Computed values

Compound; Symmetry; Theory; Elastic shear modulus [GPa]; Young's modulus of elasticity [GPa]
pyrite-type PbO2; Pa-3; DFT-r2SCAN; 65; 172
CaNiC; P42/mmc; DFT-r2SCAN; 50; 128